Calculations on Ge:Bi (Fd-3m, [Bi] = 8.1×10²⁰ cm⁻³, 1.85% of Ge sites) (periodic array of neutral dopants, at the undoped r2SCAN lattice, conduction band edge taken at L) with DFT (r2SCAN) (remark: the same calculation in HSE06 missed its lab check) yield a change in optical m* on switching on spin-orbit coupling for the pristine host in the rigid-band approximation (RBA) at the same n-type carrier density of 0.0 %.
Calculations on GaN (P63mc) with S on 1.39% of the N sites (6.1×10²⁰ cm⁻³) (periodic array of neutral dopants, at the undoped r2SCAN lattice) with DFT (r2SCAN) (remark: the same calculation in HSE06 missed its lab check) yield a change in optical m* on switching on spin-orbit coupling for the pristine host in the rigid-band approximation (RBA) at the same n-type carrier density of 0.0 %.
With DFT (r2SCAN), we obtain for crystalline GaAs (F-43m) containing 6.25 C_As impurities per hundred As sites (1.4×10²¹ cm⁻³) (neutral dopants arranged periodically, cell fixed to the undoped r2SCAN cell) (remark: the same calculation in HSE06 missed its lab check) a relative change in the optical effective mass due to spin-orbit coupling for the undoped host at the same hole density in the rigid-band approximation of 17 %.
Calculations on 2H-WS2 (P63/mmc) with a substitutional P_S density of 5.7×10²⁰ cm⁻³ (1.56% of the S sublattice) (layered crystal in bulk form, ordered neutral dopants, lattice vectors from the r2SCAN+rVV10-relaxed undoped crystal) with r2SCAN on r2SCAN+rVV10 geometries (remark: the same calculation in HSE06 missed its lab check) yield a relative change in the optical effective mass due to spin-orbit coupling for the undoped host at the same hole density in the rigid-band approximation of 1 %.
With DFT (r2SCAN), we obtain for In2O3:Ge (Ia-3, [Ge] = 9.5×10²⁰ cm⁻³, 3.12% of In sites) (periodic array of neutral dopants, site beside 6 O, at the undoped r2SCAN lattice, site symmetry -3) (remark: the same calculation in HSE06 missed its lab check; another form is close in energy, and other methods may prefer it) a change in optical m* on switching on spin-orbit coupling for the pristine host in the rigid-band approximation (RBA) at the same n-type carrier density of 0.0 %.
With DFT (r2SCAN), we obtain for Te-doped GaN (P63mc, 2.78% of N sites substituted, 1.2×10²¹ cm⁻³) (neutral dopants arranged periodically, cell fixed to the undoped r2SCAN cell) (remark: the same calculation in HSE06 missed its lab check) a change in optical m* on switching on spin-orbit coupling for the pristine host in the rigid-band approximation (RBA) at the same n-type carrier density of 0.0 %.
With DFT (r2SCAN), we obtain for 3C-SiC (F-43m) containing 1.8×10²¹ cm⁻³ of substitutional B_Si (3.7% of the Si sublattice) (neutral dopants arranged periodically, cell fixed to the undoped r2SCAN cell) (remark: the same calculation in HSE06 missed its lab check) a relative change in the optical effective mass due to spin-orbit coupling for the undoped host at the same hole density in the rigid-band approximation of 0.0 %.
With r2SCAN on r2SCAN+rVV10 geometries, we obtain for 2H-WS2 (P63/mmc) with a substitutional As_S density of 3.7×10²⁰ cm⁻³ (1% of the S sublattice) (layered crystal in bulk form, ordered neutral dopants, lattice vectors from the r2SCAN+rVV10-relaxed undoped crystal) (remark: the same calculation in HSE06 missed its lab check) a relative change in the optical effective mass due to spin-orbit coupling for the undoped host at the same hole density in the rigid-band approximation of 0.0 %.
With DFT (r2SCAN), we obtain for heavily Zn-doped GaN (P6₃mc) at a doping level of 9.2×10²⁰ cm⁻³ (2.08% of Ga replaced) (neutral dopants arranged periodically, cell fixed to the undoped r2SCAN cell) (remark: the same calculation in HSE06 missed its lab check) a relative change in the optical effective mass due to spin-orbit coupling for the undoped host at the same hole density in the rigid-band approximation of 0.0 %.
Calculations on hexagonal WSe2 (2H, P63/mmc) with 6.25% P occupancy of the Se site (2.0×10²¹ P atoms/cm³) (layered crystal in bulk form, ordered neutral dopants, lattice vectors from the r2SCAN+rVV10-relaxed undoped crystal) with r2SCAN on r2SCAN+rVV10 geometries (remark: the same calculation in HSE06 missed its lab check) yield a relative change in the optical effective mass due to spin-orbit coupling for the undoped host at the same hole density in the rigid-band approximation of 9 %.
Calculations on 2H-WS2 (P63/mmc) with a substitutional As_S density of 5.7×10²⁰ cm⁻³ (1.56% of the S sublattice) (layered crystal in bulk form, ordered neutral dopants, lattice vectors from the r2SCAN+rVV10-relaxed undoped crystal) with r2SCAN on r2SCAN+rVV10 geometries (remark: the same calculation in HSE06 missed its lab check) yield a relative change in the optical effective mass due to spin-orbit coupling for the undoped host at the same hole density in the rigid-band approximation of 1 %.
With DFT (r2SCAN), we obtain for Ge-doped GaAs (F-43m, 6.9×10²⁰ cm⁻³, 3.12% of Ga sites substituted) (neutral dopants arranged periodically, cell fixed to the undoped r2SCAN cell) (remark: the same calculation in HSE06 missed its lab check) a change in optical m* on switching on spin-orbit coupling for the pristine host in the rigid-band approximation (RBA) at the same n-type carrier density of 0.0 %.
Calculations on ZnO (P63mc) with Si on 6.25% of the Zn sites (2.6×10²¹ cm⁻³) (periodic array of neutral dopants, at the undoped r2SCAN lattice) with DFT (r2SCAN) (remark: the same calculation in HSE06 missed its lab check) yield a change in optical m* on switching on spin-orbit coupling for the pristine host in the rigid-band approximation (RBA) at the same n-type carrier density of 0.0 %.
With DFT (r2SCAN), we obtain for ZnO (P63mc) with Sb on 1.39% of the Zn sites (5.9×10²⁰ cm⁻³) (periodic array of neutral dopants, at the undoped r2SCAN lattice, site symmetry 3m) (remark: the same calculation in HSE06 missed its lab check; another form is close in energy, and other methods may prefer it) a change in optical m* on switching on spin-orbit coupling for the pristine host in the rigid-band approximation (RBA) at the same n-type carrier density of 0.0 %.
Calculations on heavily Zr-doped ZnO (P6₃mc) at a doping level of 5.9×10²⁰ cm⁻³ (1.39% of Zn replaced) (neutral dopants arranged periodically, cell fixed to the undoped r2SCAN cell) with DFT (r2SCAN) (remark: the same calculation in HSE06 missed its lab check) yield a change in optical m* on switching on spin-orbit coupling for the pristine host in the rigid-band approximation (RBA) at the same n-type carrier density of 0.0 %.
Calculations on crystalline InP (F-43m) containing 6.25 Ge_P impurities per hundred P sites (1.2×10²¹ cm⁻³) (ordered neutral dopants, lattice constants fixed at pristine r2SCAN+rVV10 values) with DFT (r2SCAN) (remark: the same calculation in HSE06 missed its lab check) yield a relative change in the optical effective mass due to spin-orbit coupling for the undoped host at the same hole density in the rigid-band approximation of 4 %.